Simulation summary

praseodymium nickel boride PrNi₄B [P6/mmm] by GGA-PBE (remark: 4f levels left out) -> computed band gap on the k-point mesh, which may exceed the true gap (0 if below 0.1 eV) 0.00 eV
Li₂Co₆Pd₂In₃ intermetallic [P6₃/mmc] by GGA-PBE -> computed band gap on the k-point mesh, which may exceed the true gap (0 if below 0.1 eV) 0.00 eV
NiZnTe3O8 [C2] by PBE+U -> computed band gap on the k-point mesh, which may exceed the true gap (0 if below 0.1 eV) 3.31 eV
CoCuAsO₄ [Cmcm] by PBE+U -> computed band gap on the k-point mesh, which may exceed the true gap (0 if below 0.1 eV) 0.00 eV